Simulation summary

Within DFT-HSE06, a 2D slab of Ti2Te3S is found to have a calculated energy band gap of 0.19 eV.